GePt5Sc (P4/mmm)
functional: r2SCAN
mean interband ε2 from 800 to 2500 nm: 16

AlCaGa (P6_3mc)
functional: r2SCAN
mean interband ε2 from 800 to 2500 nm: 8.2

GaOZr3 (Cmcm)
functional: r2SCAN
mean interband ε2 from 800 to 2500 nm: 30

Ba2BiSb2 (Immm)
functional: r²SCAN+rVV10
mean interband ε2 from 800 to 2500 nm: 10